Compound & Space group & System & Method & Remark & Magnetization M [μB per atom] & observed \\
\hline
NiPtCo & - & (001)-cut slab, thickness ≈ 13 Å, indexed as {0001} in the underlying hexagonal cell, Al substituted for the outermost Pt & PBE & - & 0.74 & - \\
MnBi & P63/mmc & (11-20) surface, 4.2 Å film & PBEsol & - & 1.65 & - \\
Mn3Ge & Pm-3m & (111) surface, 10.4 Å film & PBEsol & doubtful & 1.30 & - \\
RuMnO4 & Cmmm & - & optB86b-vdW & doubtful & 0.26 & - \\
brucite-type H2NiO2 & - & - & LDA & - & 0.40 & - \\
α-MnTe(11-20) surface & - & film 4.2 angstroms in thickness & PBE & not the ground state & 2.27 & - \\
L10 NiFe & - & - & vdW-DF-cx & - & 1.59 & Fe0.5Ni0.5 (alloy, Fm-3m): saturation moment per atom 1.56 μB (single crystal, 300 K, disordered, volume magnetization) \\
NiRb2O2 & I4/mmm & - & HSE06 & - & 0.40 & - \\
CuNi(11-20) surface & P-6m2 & film 4.9 angstroms in thickness & PBEsol & - & 0.17 & - \\
HfTiVN3 & Imm2 & - & PBE & - & 0.17 & - \\
V2NbHfO8 & Pmmm & - & LDA & - & 0.24 & - \\
AlFeLa2O6(11-20) surface & R-3 & film 11.1 angstroms in thickness & PBE & not the ground state & 0.50 & - \\